Computed values

Compound & Case & Method & Remark & Segregation energy from a substitutional site in bulk CoSi2 (negative if bound) [eV] \\
\hline
Al substituting for Co at the Σ3 (112)[1$\bar{1}$0] symmetric tilt boundary in fluorite CoSi$_{2}$ & one solute per 1.04 nm² of GB, occupying the most loosely packed Co site & r²SCAN & not checked against measurements & -0.31 \\
Al substituting for Co at the coincidence interface of Si-terminated CoSi2(111) with two sheets of graphene & substituting for Co 1.6 Å from the interface plane, one solute atom per 1.10 nm², matched at 3:7 surface cells, rotated by 10.9°, graphene strained by 0.1% and 0.1% & r2SCAN+rVV10 & not checked against measurements; an idealized interface, with no sites tried inside the graphene & -1.65 \\
S substituting for Si at the coincidence interface of Si-terminated CoSi2(111) with N-terminated WC-type TaN(0001) & substituting on the most open Si site, one solute atom per 0.86 nm², matched at 7:12 surface cells, rotated by 10.9°, TaN strained by -2.2% and -2.2% & r²SCAN & not checked against measurements; an idealized interface, with no sites tried inside the TaN; a lower structure may exist; the clean interface may be only metastable & -0.19 \\
Cl_Si at the CoSi$_{2}$(111)/3C-SiC(111) coincidence interface with Si termination on both sides & substitutional solute on the Si sublattice at 1.0 Å from the interfacial plane, 1.10 nm² per solute, 9:13 supercell matching, rotation 13.9°, in-plane strain in SiC of 1.5% and 1.5% & r²SCAN & not checked against measurements; an idealized interface, with no sites tried inside the SiC & -1.32 \\